Calculated properties

ωB97M-V//ωB97X-D3(BJ) run on the gas-phase dissociation GaH(OH)⁻ → Ga(OH) + H⁻ (remark: not checked against measurements) finished: dissociation energy D_0 = 1.67 eV
RPBE//rev-vdW-DF2 run on surface reaction Al(N(CH3)2)2(ads) + TiCl4(ads) → Al(N(CH3)2)2Cl(ads) + TiCl3(ads) on Al-terminated γ-TiAl(110) (remark: this method puts whole depositions too far uphill; may include the slab's own magnetism) finished: energy change of the surface reaction, each species adsorbed on its own = 0.12 eV
r2SCAN+rVV10 run on a free-standing (111) film of 5 cation layers cut from monoclinic (P21/c) Hf0.5Zr0.5O2, Hf and Zr in alternate planes, with 1 × (O replaced by 2 F) on each face per 49 Å² cell (remark: not checked against measurements) finished: surface stress component parallel to the 7.29 Å lattice vector (positive = tensile) = 4.12 N/m, transverse surface stress (90° to the 7.29 Å cell axis, tensile > 0) = 2.35 N/m, magnitude of the surface shear stress along the 7.29 Å cell edge = 0.79 N/m
transition-state theory with Eckart tunneling on ωB97M-V//ωB97X-D3(BJ) run on vapor-phase abstraction reaction of SiH(CH3)3 with oxygen atoms producing Si(CH3)3 and OH (remark: a lower saddle may exist) finished: log10(k∞/k_coll) at 100 °C = -1.3, log10(k∞/k_coll) at 200 °C = -1.5, log10(k∞/k_coll) at 300 °C = -1.6, log10(k∞/k_coll) at 400 °C = -1.7
PBEsol + Boltzmann transport run on thin IrO2 layer, melted and quenched, on top of an fcc-Ir(111) surface, layer of 41 atoms per nm², mean of 2 samples, 102 Å² surface cell (remark: the same calculation in r2SCAN missed its lab check; a learned potential made the layer) finished: degree of diffuse electron scattering, 1 - p (0 when purely specular) = 0.831, resistivity size-effect coefficient per surface, Δρ × t, thick-film limit = 4.88 μΩ cm nm
ωB97X-D3(BJ) run on gaseous SiOI2⁻, doublet, anion of: diiodooxosilicon finished: silicon–oxygen distance = 1.539 Å, silicon–iodine distance (centre to ligand) = 2.560 Å, angle between two Si–I bonds = 102 deg, I–Si–O valence angle = 115 deg
r2SCAN-D4/SMD//B3LYP-D4 run on Si-O bond breaking by H2O, with assistance from H3PO4, in the water-solvated Si(OSiH3)2Cl-OSiH3 cluster model of SiO2, 3 further explicit waters, etchant at 1 mol/L, associative path (remark: this method missed its lab check; a structure keeps a stray imaginary mode) finished: G_rel of the 1st intermediate (adduct, T = 25 °C, referenced to separated reactants) = 41.4 kJ mol⁻¹
rev-vdW-DF2 run on β-Si3N4(0001) (NH2: 6.0 nm⁻², NH: 6.0 nm⁻²), band of the symmetric Hf-O stretch of O bonded to C and Hf (one mode per cell) at the reacting site after the step N-H* + Hf(OMe)4 → N-Hf(OMe)3* + MeOH, 1.5 nm² cell (remark: not checked against measurements; the product may have lower forms; less sure, as it couples to atoms that were held) finished: absolute IR intensity A per cell (E-field perpendicular to the surface) = 14 km/mol
LC-ωPBE-D3(BJ)/SMD//B3LYP-D4 run on OH⁻-mediated Sn–O bond scission in the SnO2 model cluster Sn(OH)2F-OSn(OH)3 in water, 3 further explicit waters, etchant at 1 mol/L, hydrolysis (remark: this method missed its lab check; the change with temperature is unreliable; the metal has fewer neighbors than in many solids, so may react far more easily than its film; the metal may hold too few waters; ωB97M-V's barriers on metals are below measured ones; forms with a further bridge, which can be much lower, were left out) finished: log10 k (Eyring, per bond, k in s⁻¹, 80 °C, 1 M etchant) = 5.7
r2SCAN+rVV10 with PBEsol's Born charges and ε∞ run on perovskite compound BaCeO3, stress-free, space group Pnma, pseudocubic axes a ≤ b ≤ c, single domain at 0 K and fixed strain finished: zero-frequency relative permittivity along a = 27.5, total (electronic + ionic) dielectric constant along b = 27.0, static permittivity εc = 27.0
HSE06 on r2SCAN geometries run on amorphous In-Ga-O with In:Ga = 1:2, O atom (of those within 4 Å) whose 1s level changes most at an O vacancy (charge 0) (remark: such values missed their lab check; a learned potential made the glass; some sites include a lasting rearrangement of the glass) finished: ¹⁷O C_Q magnitude (mean of 9 sites) = 4.92 MHz, unsigned ¹⁷O QCC (C_Q), min. over 9 sites = 2.83 MHz, upper end of the range of ¹⁷O C_Q magnitudes across 9 sites = 6.18 MHz, 1σ spread in the magnitude of C_Q(¹⁷O) across 9 sites = 1.10 MHz, ¹⁷O C_Q magnitude (mean of the 3 sites with 2 In and 1 Ga neighbors) = 5.02 MHz, ¹⁷O C_Q magnitude (mean of the 3 sites with 1 In and 2 Ga neighbors) = 4.76 MHz
scalar-relativistic ωB97M-V run on pair of neutral Li and Cu atoms in vacuum, lowest electronic state found, head-on collision, by centre-of-mass energy (remark: not checked against measurements) finished: minimum interatomic separation R_min in a collision at 1000 eV = 0.2633 Å, minimum interatomic separation R_min in a collision at 3000 eV = 0.1554 Å
harmonic transition-state theory on RPBE//rev-vdW-DF2 run on reaction dmpd* + O* → CH3C(CH)CHC(CH2)CH3* + OH* on Ru(10-15), dmpd: 2,4-dimethylpentadienyl finished: log10(kf/s⁻¹) at 200 °C, per site at unit coverages = -5.1, log10(kf/s⁻¹) at 300 °C, per site at unit coverages = -1.9, log10(kf/s⁻¹) at 400 °C, per site at unit coverages = 0.4, log10 of the backward rate constant in site⁻¹ s⁻¹ at 300 °C and unit coverages = 5.2
r2SCAN ΔSCF on r2SCAN+rVV10 geometries run on bare (110) face of NiAl, F atom (bonded to Mo; F-Mo 1.85 Å) of intact adsorbed MoF6, coverage 1.08 per nm² (remark: not checked against measurements; partly dissociated, with a bond stretched by over 18%) finished: F 1s CLS vs. Mo-bonded F in gas-phase MoF6 (WF of the adsorbate-free surface added) = -4.55 eV, F 1s XPS shift due to initial-state effects, relative to Mo-bound F in MoF6 vapor, after adding the work function of the surface without adsorbate = -1.69 eV, final-state term of ΔBE(F 1s) vs. F bonded to Mo in gas-phase MoF6, after adding the work function Φ of the adsorbate-free surface = -2.86 eV
scalar-relativistic ωB97M-V run on pair of neutral Si and Cd atoms in vacuum, lowest electronic state found, relative to the separate atoms (remark: not checked against measurements) finished: pair potential V(r) at r = 1.8 Å = 3.442 eV, pair potential V(r) at r = 2 Å = 0.958 eV, pair potential V(r) at r = 2.2 Å = -0.146 eV, pair potential V(r) at r = 2.4 Å = -0.559 eV
HSE06 on r2SCAN geometries run on amorphous mixed oxide of indium, gallium and zinc in the atomic proportions 3:2:1, O atom (bonded to 3 In and 1 Ga; 2.51 Å from the defect) at interstitial H (charge +1; as a hydroxyl; nearest metals Ga at 2.4 Å, In at 2.6 Å, In at 2.9 Å, In at 2.9 Å and In at 3.1 Å) (remark: such values missed their lab check; a learned potential made the glass; includes a lasting rearrangement of the glass) finished: ¹⁷O quadrupole coupling constant (C_Q) = 2.38 MHz
ωB97X-D3(BJ) run on gaseous CrCl2, name: chromium dichloride finished: zero-point vibrational energy = 0.057 eV
GGA-PBEsol run on 180° wall with an (010) wall plane in the polar o-phase (Pca2_1) of Hf0.5Zr0.5O2, with the tetragonal pattern kept and the polar layers shifted by half a cell, cations ordered in planes that alternate along c (remark: not checked against measurements) finished: wall energy = 317.9 mJ/m², areal energy barrier for the whole domain wall to move by one step, oxygen not leaving its cation tetrahedron = 94.1 mJ/m², polarization step across the wall, oxygen staying in its cation tetrahedron = 108.8 μC/cm2
r²SCAN run on interstitial H in amorphous In-Ga-Zn oxide (In:Ga:Zn = 1:3:2), 168-atom sample no. 1, Fermi level at the conduction band minimum, against ½H2 (remark: a learned potential made the glass; the activation energy is too high, to judge by measurements) finished: E_f + Em (lowest formation energy, long-range migration barrier), q = +1 = 0.42 eV
harmonic transition-state theory on rev-vdW-DF2 run on bimolecular surface reaction of MoF6 and SiH3 adsorbates to MoF5 and SiH3F adsorbates on the (110) face of molybdenum (remark: this method missed its lab check on barriers; an adsorbed state has a lower form, perhaps behind a barrier; only an estimate, as no saddle converged) finished: log10(kf/s⁻¹) at 200 °C, per site at unit coverages = -1.0, log10(kf/s⁻¹) at 300 °C, per site at unit coverages = 1.3, log10(kf/s⁻¹) at 400 °C, per site at unit coverages = 3.0
r²SCAN run on monolayer of GeS isostructural with SnS, at -2% strain along the zigzag axis with the other axis held, uniform polarization reversal at fixed lattice (remark: not checked against measurements) finished: polarisation switching barrier = 706.36 meV per 4-atom cell
transition-state theory on optB88-vdW//r2SCAN+rVV10 run on bare C54-TiSi2(001) slab, reaction MoCl5 → MoCl4* + Cl* at a full inhibitor layer of aniline (bound by aniline → C6H6N* + H*; 4.5 per nm²), 1.57 nm² cell, gas at 10 Pa (remark: not checked against measurements; from a constrained structure, not a true saddle; its electronic state is in doubt; other bonds change too; the adsorbed precursor is ionized, so this holds only at about one per cell; the inhibitors move aside, over an unknown barrier; the product can fall back, so it assumes a further step that takes 1 s; the slab has a lower form; the top may be a constrained point on the way into the layer; with estimated vibrations) finished: log10 of net reaction events per site per second at 250 °C, disregarding competing reactions = -17.4, log10 of net reaction events per site per second at 400 °C, disregarding competing reactions = -14.6, log10 of net reaction events per site per second at 550 °C, disregarding competing reactions = -14.3
PBEsol ΔSCF on r2SCAN geometries run on alpha-quartz silica, (F_O + V_O) complex, charge +1, atom: F with 2 Si at 1.73 to 1.83 Å, part of the defect (remark: such values missed their lab check, which had only other elements) finished: F 1s core-level binding energy shift relative to substitutional F on the O site in charge state +1 = -0.66 eV
optB88-vdW//rev-vdW-DF2 run on CHCHCHC + O → CCHCHC + OH reaction with all species adsorbed on Ir(111) (remark: not checked against measurements) finished: energy change of the surface reaction, each species adsorbed on its own = 0.04 eV
r2SCAN+rVV10 run on clean Rh(111), surface Rh atom (bonded to 9 Rh, and to Hf of the adsorbate; level with the adsorbate-free surface's top heavy atom) beside the adsorbed product of the step Hf(NMe2)4 → Hf(NMe2)3* + NMe2*, coverage 1.01 per nm² (remark: the product may have lower forms) finished: lower end of the Rh–Rh bond-length range = 2.64 Å, Rh-Rh bond length (max) = 2.79 Å, distance from surface Rh to the bonded Hf atom of the adsorbate = 2.54 Å
GGA-PBEsol run on wurtzite AlN with Ca on 4.17% of the cation sites and O on 4.17% of the anion sites, stress-free, one quasi-random Al46Ca2N46O2 cell, uniform polarization reversal through the layered hexagonal structure (remark: not checked against measurements) finished: ferroelectric switching barrier = 180.4 meV per formula unit, energy of the polarization-reversed state with respect to the starting state, for a fixed dopant arrangement = 2.9 meV per formula unit, spontaneous polarisation along c, taken as half the switched charge = 128.1 μC/cm2
GGA-PBEsol run on wurtzite GaN with Gd on 25% of the cation sites, stress-free, one quasi-random Ga36Gd12N48 cell, uniform polarization reversal through the layered hexagonal structure (remark: the same calculation in r2SCAN+rVV10 missed its lab check; real films switch at far lower fields) finished: intrinsic Ec from the steepest slope of the path (forward) = 26.8 MV/cm, Ec (intrinsic, max. path slope, backward) = 25.3 MV/cm
ωB97M(2)//PBE0-D3(BJ) run on gas-phase reaction Mo(PhEt)(CO)3 → Mo(PhEt)(CO)2 + CO, PhEt: ethylbenzene (remark: this method missed its lab check) finished: reaction enthalpy for bond cleavage at 298 K = 217.5 kJ mol⁻¹
ωB97M-V/SMD//B3LYP-D4 run on second intermediate in the aqueous cleavage of the Si-N bond of Si(NH2)3-N(SiH3)2 (a cluster model of silicon nitride) by water (helped by H2PO4⁻), 3 further explicit waters, etchant at 1 mol/L, associative path; at this point: adduct finished: Wiberg bond order (WBO) of the silicon–nitrogen bond to the leaving group = 0.65, IAO atomic charge at the Si centre = 1.71 e, partial charge on the leaving nitrogen from intrinsic atomic orbital analysis = -1.33 e, Si-O Wiberg bond order (new bond) = 0.58
GGA-PBEsol run on C (interstitial) at the Al3Sc/TiN coincidence interface ((111)∥(111), Ti-terminated TiN), one solute atom per 0.87 nm², matched at 1:4 surface cells, rotated by 0°, TiN strained by -3.4% and -3.4% (remark: not checked against measurements; an idealized interface, with no sites tried inside the TiN) finished: ΔE_seg for the preferred segregation site, vs an interstitial site in bulk Al3Sc (<0 = bound) = -0.71 eV
r²SCAN run on interface-adjacent H interstitial in the Al2O3/Al0.25Ga0.75N(0001) heterostructure, 1.2 Å into the amorphous Al2O3 from interface 1, the Ga face, (0001), of Al0.25Ga0.75N against Al2O3, bonded to 1 O at charge +1, bonded to 1 Al at charge -1, Fermi level at the VBM of Al0.25Ga0.75N, against H2 molecules (remark: one site in one model; the H stays a proton, with its electrons on the stack's own atoms; not checked against measurements) finished: E_form(q = 0) = 1.56 eV
r2SCAN+rVV10 run on one Cu atom on a substrate-free InSe single layer with an isolated Se vacancy in the uppermost Se plane, where it lands from above finished: Bader partial charge of copper = 0.08 e, Hirshfeld magnetic moment of Cu = 0.07 Bohr magnetons, M_tot = 1 Bohr magnetons, closest Cu–Se distance = 2.35 Å, closest Cu–In distance = 2.52 Å